transition-state theory on PBE0-D3(BJ) run on gas-phase reaction In(Me-amd) + H2O → In(OH) + HMe-amd, Me-amd: N,N'-dimethylacetamidinato (remark: not checked against measurements; the saddle lies below the separated products; the reactants first form a complex; the barrier from the reactants' complex may be much higher) finished: log10 of the reaction frequency per molecule (s⁻¹) in 100 Pa of co-reactant at 200 °C = 4.7, log10 of the reaction frequency per molecule (s⁻¹) in 100 Pa of co-reactant at 300 °C = 4.3, log10 of the reaction frequency per molecule (s⁻¹) in 100 Pa of co-reactant at 400 °C = 3.9